Simulation summary

cubic HfO<sub>2</sub> | DFT (PBEsol) | E<sub>f</sub>: -3.62 eV atom⁻¹; vs measured: HfO2 (phase not stated): formation enthalpy = -1113.7 kJ/mol
MnCoNi<sub>6</sub> in Pmm2, orthorhombic, [010] axis strained uniaxially by +1% | MEAM (force field) | strain energy per atom: 0.772 meV atom⁻¹ | uniaxial normal stress (compression negative): 2.179 GPa
Ta2O5 in Pmmn | SCAN (remark: doubtful: it includes the strain energy of another functional's geometry) | ΔE relative to I4/mmm: -158.1 meV atom⁻¹
CoAl in C2/m, monoclinic, ε<sub>biax</sub> = +2% in the (010) plane, all other strains zero | DFT (PBE) | ⟨d<sub>NN</sub>⟩: 2.448 Å | shortest Co–neighbor distance in the first coordination shell: 2.426 Å | maximum first-shell Co–neighbour separation r<sub>max</sub>: 3.082 Å
WMoTe4 in P-6m2 | SCAN | CBM effective mass: 0.51 m0
SnSi<sub>2</sub>Ge<sub>3</sub> in P3m1, trigonal, ε<sub>biax</sub> = +1% in the (0001) plane, all other strains zero | DFT (PBEsol) | calculated band-gap energy: 0.00 eV
ordered Sn<sub>0.25</sub>Ge<sub>0.125</sub>Si<sub>0.625</sub> in Cm, monoclinic | DFT-LDA (remark: without LO-TO splitting) | ω<sub>max</sub>(Γ): 455 cm^-1
RuRh<sub>2</sub>Co<sub>2</sub> in I4/mmm, tetragonal | DFT (PBEsol) | magnetic moment per atom: 0.71 μ_B/atom